First-principles data

Formula; Space group; System; Method; Remark; Result
magnesium cadmium zinc selenide MgCdZn8Se10; P3m1; biaxially strained by +3% in the (10-10) plane, cell otherwise fixed; DFT (r2SCAN); -; "m_h* (harmonic average over directions) 0.491 m_0; ΔE vs. the undeformed cell 17.33 meV per atom; direction-averaged in-plane stress σ_ip (positive for tension) 3.816 GPa"
Sr2HgB2O6; R-3m; under biaxial strain of -1% in the (0001) plane; LAK; doubtful; m_h* (harmonic average over directions) 1.321 m_0
Zr2TiSiO8; Cmm2; -; DFT (r2SCAN); -; m_h* (harmonic average over directions) 2.335 m_0
Sn3Ge3N8; Pm; -; DFT (PBEsol); doubtful; m_h* (harmonic average over directions) 2.593 m_0
tantalum(V) oxide; Cmmm; under biaxial strain of -1% in the (100) plane; DFT (PBEsol); -; m_h* (harmonic average over directions) 2.147 m_0
silver aluminum gallium sulfide Ag2AlGaS4; I-4; -; DFT-LDA; -; "m_h* (harmonic average over directions) 0.482 m_0; G_Hill 22.63 GPa; Hill-averaged Young's modulus 62.00 GPa; C11 101.9 GPa; C12 72.39 GPa"
GaAlN2; P3m1; -1.5% biaxial strain in the (11-20) plane; DFT (r2SCAN); -; "m_h* (harmonic average over directions) 0.736 m_0; ΔE vs. the undeformed cell 6.835 meV per atom; direction-averaged in-plane stress σ_ip (positive for tension) -6.484 GPa"
fluorite-type magnesium difluoride; -; -; DFT-LDA; -; m_h* (harmonic average over directions) 1.870 m_0
zirconium titanium sulfide ZrTi2S6; -; atomically thin sheet; DFT (PBEsol); doubtful: the gap is so narrow that the bands may be inverted; m_h* (harmonic average over directions) 0.156 m_0
zinc mercury telluride Zn5HgTe6; P3m1; -; DFT (PBE); -; m_h* (harmonic average over directions) 0.172 m_0
polar orthorhombic hafnium dioxide; Pca21; under biaxial strain of -2% in the (001) plane; DFT (PBE); -; "m_h* (harmonic average over directions) 2.086 m_0; ΔE vs. the undeformed cell 13.72 meV per atom; direction-averaged in-plane stress σ_ip (positive for tension) -9.761 GPa"
spinel cadmium aluminum oxide; -; -; LAK; doubtful; m_h* (harmonic average over directions) 0.812 m_0